First-principles data

Compound & Space group & Case & Theory & Remark & Result \\
\hline
pristine ruthenium (0001) substrate & - & N atom (in H3N2; bonded to 2 H and N, and to Ru of the surface) of the adsorbed product of the step N2H4 → NHNH2* + H* (N2H4 dissociates at a bond to H), adsorption density 0.99 nm⁻² & PBEsol ΔSCF on r2SCAN+rVV10 geometries & the product may have lower forms & Fermi-referenced N 1s XPS binding energy calibrated to a single measured peak 400.51 eV \\
SiH$_{4}$ on hydroxyl-covered wurtzite ZnO (10$\bar{1}$0) with μ1-OH, bridging OH and H$_{2}$O densities of 3.0, 3.0 and 3.0 nm⁻², respectively & - & molecular adsorption, coverage 0.75 nm⁻² & r2SCAN+rVV10 & - & minimum nonbonded H(ads)···Zn(surf) distance 2.90 Å; largest change in silicon-hydrogen bond length on adsorption 0.004 Å \\
dipolar dissociation (DD) channel e⁻ + CHF$_{2}$CF$_{2}$ → F⁻ + [C$_{2}$HF$_{3}$]⁺ + e⁻ (gas phase) & - & parent molecule: 1,1,2,2-tetrafluoroethyl radical & ωB97M-V//ωB97X-D3(BJ) & not checked against measurements & E$_{th}$ (thermochemical, 0 K) 9.02 eV \\
polar orthorhombic Pca2_1 phase of ZrO$_{2}$ with 12.5% of its cations replaced by Y plane by plane in adjacent planes normal to its a axis and 3.12% of its O sites vacant for charge compensation & - & homogeneous switching via polar/spacer layer exchange, stress-free Zr$_{28}$Y$_{4}$O$_{62}$ cell & r2SCAN & not checked against measurements; the polar phase is strongly distorted & polarization switching barrier 43.7 meV per formula unit; E$_{reversed}$ − E$_{initial}$ (dopants fixed in place) 31.8 meV per formula unit; P$_{s}$ along c (ΔP/2) 37.8 μC/cm2 \\
gas-phase ligand exchange via proton transfer AlF3 + (CH3)2NNH2 → Al(CH3N(CH3)NH)F2 + HF & - & - & collision-limit rate theory on PBE0-D3(BJ)//ωB97X-D3(BJ) & the same calculation in ωB97M-V missed its lab check on rates; no saddle was found, and the real rate may be far lower; the pair may be trapped as a complex & upper bound on log10 k$_{HPL}$ at 100 °C (k in cm³/molecule/s) -17.6; upper bound on log10 k$_{HPL}$ at 200 °C (k in cm³/molecule/s) -16.0; upper bound on log10 k$_{HPL}$ at 300 °C (k in cm³/molecule/s) -15.0; upper bound on log10 k$_{HPL}$ at 400 °C (k in cm³/molecule/s) -14.2 \\
bilayer-stepped 4H-SiC(0001), otherwise H-saturated & - & reaction SiH3CH3(g) → SiH2CH3* + H* (dissociative adsorption; SiH2CH3 goes to the C atom and H to the Si atom) at an atom of a step's edge and a top atom bonded to it (bare C and bare Si), cell cross-section 2.62 nm² parallel to the surface & ωB97M-V//r2SCAN+rVV10 & not checked against measurements & pre-reaction adsorption energy, negative when bound -0.69 eV; product energy referenced to the separated reactants -2.81 eV \\
the reaction Mo(N(CH3)2)2* → Mo(CH3NCH2)(N(CH3)2)* + H* on Si-terminated tetragonal MoSi2(112) & - & - & rev-vdW-DF2 & the barrier may be too low, as DFT didn't follow the whole path & length of the breaking C-H bond in the transition state 1.64 Å; magnitude of the imaginary vibrational wavenumber at the saddle point, slab kept rigid 838 cm⁻¹; Bader charge on the adsorbate in the transition state (net) -1.00 e; ZPE(TS) − ZPE(reactant state) -0.14 eV \\
gaseous In(SiH3)2 & - & name: bis(silyl)indium & ωB97M-V//ωB97X-D3(BJ) & - & root-mean-square radius of the excess electron's orbital at the optimized anion geometry 2.4 Å \\
isolated Pd atom on suspended defect-free single-layer 2H-MoS$_{2}$, strained 6% biaxially in tension & - & - & RPBE on r2SCAN+rVV10 geometries & the same calculation in r2SCAN+rVV10 missed its lab check & E$_{bind}$ at the most favourable binding site, free-atom reference, positive when bound 1.87 eV; energy of the transition state for crossing the sheet, with the free atom as zero 0.77 eV \\
3R-MoS$_{2}$ & - & Ge replacing S (Ge$_{S}$), substitutional site 3a, coordination number 3 with Mo ligands, mean bond length at the site 2.40 Å & DD-RSH-CAM & - & most positive thermodynamically stable charge state 0.00 e; lowest stable defect charge state -2 e \\
TiN(001)–monoclinic HfO$_{2}$(010)–TiN(001) sandwich structure & - & Ti atom (bonded to 1 H at 1.92 Å and 5 N at 2.01 to 2.14 Å; bonded to the added H; in the electrode's outer plane) at H on O's site (1.8 Å into the monoclinic HfO2(010) from the electrode's outer plane) in a stack & r2SCAN ΔSCF & atoms' shifts narrowly missed their lab check; one small model of the interface; the stack has a lower, rebuilt form & Ti 2p CLS vs. the same atom with the defect absent -0.32 eV \\
(100)-oriented orthorhombic Hf$_{0.5}$Zr$_{0.5}$O$_{2}$ on amorphous SiO$_{2}$ & - & Zr atom (bonded to 6 O at 2.01 to 2.29 Å; 2.2 Å from the defect's centre; 3.7 Å into the orthorhombic Hf0.5Zr0.5O2 from the interface) at an O vacancy (charge +1; spin moment 1 μB; 3.0 Å into the orthorhombic Hf0.5Zr0.5O2 from the interface) in a stack & PBEsol ΔSCF on HSE06 geometries & atoms' shifts narrowly missed their lab check; one small model of the interface; the alloy is an ordered stand-in; includes a move of the unpaired electrons, which photoemission may not show & final-state relaxation contribution to the Zr 3d BE shift vs. the same atom with no defect -0.61 eV \\
the reaction MoO(OH)I2* + H* → MoOI2* + H2O* on Mo(110) & - & - & r2SCAN+rVV10//rev-vdW-DF2 & this method puts whole depositions too far uphill & reaction energy with each species adsorbed separately 1.31 eV \\
wurtzite GaN & - & Pt replacing Ga (Pt$_{Ga}$) & r2SCAN & the spin is unsure & m$_{loc}$(Pt), q = +2, PAW-sphere projection 0.43 Bohr magnetons; m$_{loc}$(Pt), q = +1, PAW-sphere projection 0.91 Bohr magnetons; m$_{loc}$(Pt), q = 0, PAW-sphere projection 1.41 Bohr magnetons; m$_{loc}$(Pt), q = -1, PAW-sphere projection 1.00 Bohr magnetons; m$_{loc}$(Pt), q = -2, PAW-sphere projection 0.52 Bohr magnetons \\
amorphous indium gallium zinc oxide with an atomic ratio of In:Ga:Zn = 5:1:3 & - & O atom (neighbours Zn at 2.00 Å (which has 4 O), In at 2.17 Å (6 O), In at 2.17 Å (5 O), In at 2.20 Å (5 O); 2.75 Å from the defect) at an O vacancy (charge +2; the missing O was bonded to 3 In and 1 Zn; nearest metals In at 2.3 Å, In at 2.3 Å, Zn at 2.6 Å, In at 2.6 Å and In at 3.7 Å), broadening width 1 eV, energies corrected to reproduce the experimental peak in ZnO & r2SCAN with a full core hole & such values missed their lab check; a learned potential made the glass & E$_{onset}$ (O K-edge, σ = 0.25 Mb) 531.16 eV; spectral centroid E$_{c}$ of the oxygen K-edge absorption in the range 528 to 548 eV 538.52 eV; position of the 1st of 4 absorption peaks at the O K edge 532.7 eV; E$_{peak}$ (O K-edge XAS, 2nd of 4 peaks) 534.8 eV; energy of the 3rd of 4 absorption maxima at the oxygen K edge 537.2 eV; O K-edge XANES peak energy (peak 4 of 4) 541.0 eV \\
hydrogenated amorphous silicon-carbon alloy (a-SiC:H) with 42 at.% H (model composition Si$_{40}$C$_{44}$H$_{60}$) & - & reaction Si-Si + H2O → Si-OH + H-Si of one molecule with one Si-Si bond, at one 2.39 Å bond picked for a low transition state, with the attacked Si bonded to 2 C and 2 Si, and the leaving Si to 1 H, 2 C and 1 Si at angles of 98°, 116° and 116° to the bond, with the molecule beside it, before it reacts & r2SCAN+rVV10 & the glass is a bond-switching model & QTAIM charge of the attacked Si center 1.68 e; leaving Si Bader charge 2.00 e; net Bader charge on the reacting molecule's O -1.25 e; Bader effective charge of the H atom that undergoes transfer 0.62 e \\
AlCl$_{2}$(ads) → AlCl(ads) + Cl(ads) on the Co(0001) surface & - & - & harmonic transition-state theory on RPBE//rev-vdW-DF2 & - & log10(k$_{1}$/s⁻¹), forward step, T = 200 °C 11.4; log10(k$_{1}$/s⁻¹), forward step, T = 300 °C 11.6; log10(k$_{1}$/s⁻¹), forward step, T = 400 °C 11.7; log₁₀(k_−1/s⁻¹), reverse step, per site with θ = 1 for each reacting adsorbate, T = 300 °C 10.2 \\
clean Si(100)-p(2×2) (buckled dimers) + 0.8 HF/nm² & - & recoil ejection of H from the surface, 1.18 nm² slab at 0 K, H launched along the outward normal from 0.07 Å below the top atom, 1 bond to substrate Si & r2SCAN & Bader's method divides the host's own bonds unreliably & mean partial charge from Bader analysis on the silicon attached to it before momentum transfer 0.64 e \\
borophosphosilicate glass (Si$_{28}$B$_{6}$P$_{4}$O$_{75}$, B:P:Si = 3:2:14) & - & reaction Si-O + HF → Si-F + H-O of one molecule with one Si-O bond, site-averaged over 3 representative bonds & r2SCAN+rVV10 & barely checked against measurements; the glass is a bond-switching model; probably about 0.2 eV too low, to judge by coupled cluster on molecules & energy of the transition state with respect to the separated reactants (free molecule and glass) 0.91 eV; activation energy E$_{a}$ from the lowest-energy pre-reaction state at the bond 1.27 eV \\
ZnGaInO$_{4}$ & P2/m, monoclinic & F–F complex (F$_{i}$–F$_{i}$), Ga and Zn ordered in rows, charge -1, spin 1/2, about Cs symmetry, nucleus: Zn with 6 O at 2.00 to 2.29 Å, 2.24 Å from the atom with the most spin & HSE06 & this charge is never the stable one; the sign means little, as η is near 1 & ⁶⁷Zn quadrupolar coupling constant C$_{Q}$ -7.52 MHz; asymmetry parameter of the electric-field-gradient (EFG) tensor 0.93 \\
the gas-phase dissociative ionization e⁻ + NbBr5 → NbBr4 + Br⁺ + 2 e⁻ & - & - & B2GP-PLYP-D3(BJ)//ωB97X-D3(BJ) & not checked against measurements & E$_{th}$ (thermochemical, 0 K) 14.06 eV \\
Al(CH3CH(CH3)O)(N(CH3)2) adsorbed on Al-terminated γ-TiAl(110) & - & - & r2SCAN+rVV10//rev-vdW-DF2 & the same calculation in rev-vdW-DF2 missed its lab check; the slab's lower magnetic state isn't used & ΔE$_{form}$, energy zero set by solid Al and CH$_{4}$, H$_{2}$O, NH$_{3}$ and H$_{2}$ gases 1.13 eV \\
CH$_{2}$CCHCHCHCHCC* → CH$_{2}$CCHCH* + CHCHCC* over the Si-terminated (011) facet of PtSi (b < a < c) & - & - & RPBE//rev-vdW-DF2 & not checked against measurements & reaction energy with each species adsorbed separately -0.18 eV \\
the gas-phase ion-pair formation e⁻ + C3F3 → CF2C⁻ + CF⁺ + e⁻ & - & parent molecule: trifluoropropargyl radical & r2SCAN-D4//ωB97X-D3(BJ) & not checked against measurements & E$_{th}$ (thermochemical, 0 K) 12.73 eV \\
a-Al$_{2}$O$_{3}$ on a-In$_{3}$GaZn$_{2}$O$_{8}$ & - & O vacancy (charge 0; 0.1 Å into the amorphous In3GaZn2O8 from the interface; nearest its centre are In at 1.6 Å, Ga at 1.8 Å and Al at 2.1 Å) in a stack & PBEsol on HSE06 geometries & atoms' shifts narrowly missed their lab check; one small model of the interface; not converged with the cell's size & defect-induced initial-state In 3d CLS of a single atom at 1.6 Å from the centre of the defect 0.34 eV; defect-induced initial-state Ga 2p CLS of a single atom at 1.8 Å from the centre of the defect 0.57 eV; defect-induced initial-state Al 2p CLS of a single atom at 2.1 Å from the centre of the defect 0.62 eV; defect-induced O 1s BE shift without final-state effects (one atom 2.5 Å from the defect center, lower signed value of the 2 site types there) 0.34 eV; defect-induced O 1s BE shift without final-state effects (one atom 2.5 Å from the defect center, higher signed value of the 2 site types there) 0.72 eV; defect-induced initial-state O 1s CLS of a single atom at 2.8 Å from the centre of the defect 0.04 eV \\
cleavage of the Ge–Ge bond in the Ge cluster model GeF$_{3}$-GeH$_{3}$ by aqueous HF$_{2}$⁻ & - & microsolvated by 3 extra waters, 1 mol/L etchant, associative route & ωB97M-V/SMD//B3LYP-D4 & this method missed its lab check; no saddle was found, so a constrained structure stands in for it & electronic energy of the first saddle point (Ge–F bond formation) measured from the separated reactants -24.6 kJ mol⁻¹ \\
hexafluorobutadiene adsorbed on fluorinated monoclinic HfO2(001), with 7.6 bridging F per nm² & - & molecular adsorption, coverage 0.95 nm⁻² & r2SCAN+rVV10 & one of several forms of this termination; the surface is metastable, as it has a lower form; at best metastable, as a reacted form is lower in r2SCAN+rVV10 & closest bonding distance of adsorbate C to surface Hf 2.42 Å; closest bonding distance of adsorbate F to surface Hf 2.35 Å; closest bonding distance of adsorbate C to surface O 1.35 Å; largest change in carbon-fluorine bond length on adsorption 0.167 Å; maximum adsorption-induced C–C bond length change 0.163 Å \\
fourth intermediate in the aqueous cleavage of the Si-N bond of Si(NH2)2F-NHSiH3 (a cluster model of silicon nitride) by water (helped by H2PO4⁻) & - & 3 further explicit waters, etchant at 1 mol/L, associative path; at this point: adduct & B3LYP-D4/C-PCM & - & r(Si–N_leaving) 1.711 Å; length of the new Si-O bond 1.666 Å; angle between the newly formed bond and the leaving-group bond 127 ° \\
amorphous In-Zn oxide (In:Zn = 1:5) & - & Zn atom (bonded to 4 O at 1.92 to 2.02 Å), defect-free, quenched sample 1 & HSE06 on r2SCAN geometries & such values missed their lab check; a learned potential made the glass & ⁶⁷Zn C_Q -18.2 MHz \\
amorphous In-Ga-Zn oxide (In:Ga:Zn = 2:1:1) & - & In atom (bonded to 6 O at 2.11 to 2.47 Å), defect-free, quenched sample 3 & HSE06 on r2SCAN geometries & such values missed their lab check, which had only other elements; a learned potential made the glass & ¹¹⁵In quadrupole coupling C_Q (eQV_zz/h) -98 MHz \\
short-circuited metal-insulator-metal stack (metal: Au(111), insulator: wurtzite GaN(0001)) & - & 8 cation planes thick, fcc Au strained to fit the film, abrupt single-domain model, at the interface that the polarization points toward & r2SCAN+rVV10 & not checked against measurements & vertical distance between the outermost film cations and the electrode's surface plane 2.39 Å; out-of-plane buckling of the electrode's atomic layer adjacent to the film 0.15 Å; Bader charge per unit area of the electrode half nearer the interface -3.17 e/nm²; avg. Bader charge, outermost film N -1.57 e; Δz$_{max}$ of the film's N beyond its outermost cations -0.65 Å \\
intergranular diffusion of Ge along the Σ5 (310)[001] symmetrical tilt boundary in fcc Cu & - & - & RPBE & the same calculation in r2SCAN missed its lab check & migration energy of the Ge–vacancy pair on Cu sites along [001] 0.58 eV; migration energy of the Ge–vacancy pair on Cu sites along [1$\bar{3}$0] 0.72 eV; E$_{m}$ of the Ge interstitial/interstitialcy along [001] 0.41 eV; E$_{m}$ of the Ge interstitial/interstitialcy along [1$\bar{3}$0] 0.75 eV \\